Nb3 Tc1 (space group Fm-3m)
functional: DFT-r2SCAN
volume: 16.8 Å³ per atom

Cr3 La1 (space group P4/nmm)
functional: DFT-r2SCAN
volume: 21.5 Å³ per atom

Ba3 Cu2 O5 (space group Cmcm)
functional: DFT-r2SCAN
volume: 16.8 Å³ per atom

PdTa2O7 (space group Cmmm)
functional: r2SCAN+rVV10
volume: 13.3 Å³ per atom